DFT results

Crystal	Symmetry	Theory	Result
AgPtPuO6	P-31c	r2SCAN	nearest neighbours (Pt–O) 2.01 Å; nearest neighbours (Pu–O) 2.04 Å; nearest neighbours (Ag–O) 2.35 Å
La2Pd5Ga3	Ibam	r2SCAN	nearest neighbours (Pd–Ga) 2.51 Å; nearest neighbours (La–Pd) 2.97 Å
tetragonal NaAmW2O8	I-4, #82	r2SCAN	nearest neighbours (W–O) 1.79 Å; nearest neighbours (Am–O) 2.43 Å; nearest neighbours (Na–O) 2.48 Å
Zr2V3Si4	P21/c	r2SCAN	nearest neighbours (Si–Si) 2.40 Å; nearest neighbours (V–Si) 2.41 Å; nearest neighbours (Zr–Si) 2.69 Å